Simulation summary

Mn3Al5 (space group #65) was studied in DFT-PBEsol, where its longest distance from Mn to its first shell of neighbours equals 2.753 Å. Within DFT-r2SCAN, Mn6B2Si (space group #71) (biaxial ε∥ = -2.4%, (100) plane) is found to have a longest distance from Mn to its first shell of neighbours of 2.671 Å and a strain normal to the (100) plane of 1.982 %. Within DFT-PBEsol, MnAu5 (space group #59) (biaxial ε∥ = -2.4%, (100) plane) is found to have a longest distance from Mn to its first shell of neighbours of 2.874 Å and a strain normal to the (100) plane of 4.276 %. TiMnO4 (space group #14) (biaxial ε∥ = +2%, (001) plane) was studied in DFT-r2SCAN, where its longest distance from Mn to its first shell of neighbours equals 1.945 Å and its strain normal to the (001) plane equals -1.381 %. Mn3Pt4Ni (space group #65) (under uniaxial strain of +1.2% in the [100] direction) was studied in DFT-PBEsol, where its longest distance from Mn to its first shell of neighbours equals 2.716 Å and its mean transverse strain equals -0.390 %. CrB-type manganese monoboride (biaxial ε∥ = -1.6%, (010) plane) was studied in DFT-PBEsol, where its longest distance from Mn to its first shell of neighbours equals 2.194 Å and its strain normal to the (010) plane equals 1.035 %. MnIrO4 (space group P2/m) (+1% biaxial strain in the (100) plane) was studied in r²SCAN+rVV10 (remark: doubtful), where its longest distance from Mn to its first shell of neighbours equals 1.950 Å and its strain normal to the (100) plane equals -1.262 %. Within DFT-r2SCAN, NbMnFe (space group #74) (under uniaxial strain of +1% in the [100] direction) is found to have a longest distance from Mn to its first shell of neighbours of 2.376 Å and a mean transverse strain of -0.314 %.